| crystal | space group | system | functional | result | experiment |
|---|---|---|---|---|---|
| rhombohedral LiScSeTe | R3m, no. 160 | - | PET-OMat-S+D3(BJ) (machine-learned potential) | lowest optical phonon at the zone centre (negative if imaginary) 46.68 cm⁻¹ | - |
| MgZnHg2Te4 | I-42m | - | optB88-vdW | lowest optical phonon at the zone centre (negative if imaginary) 27.69 cm⁻¹ | - |
| tetragonal SiO2 | I4_1/amd, no. 141 | I41/amd before relaxation | r²SCAN | lowest optical phonon at the zone centre (negative if imaginary) -30.91 cm⁻¹; mean electronic relative permittivity 1.819; long-wavelength refractive index (mean over directions) 1.349; birefringence (extraordinary less ordinary index) -0.002 | SiO2 (quartz, P3121): size of the birefringence = 0.009 (approximate value); SiO2 (tridymite): refractive index = 1.47 (average); SiO2 (α-quartz, P3121): electronic permittivity = 2.4 |
| BeZnTe2 | P-4m2 | +0.75% biaxial strain in the (001) plane | GGA-PBEsol | lowest optical phonon at the zone centre (negative if imaginary) 72.12 cm⁻¹; mean electronic relative permittivity 8.227; long-wavelength refractive index (mean over directions) 2.868 | - |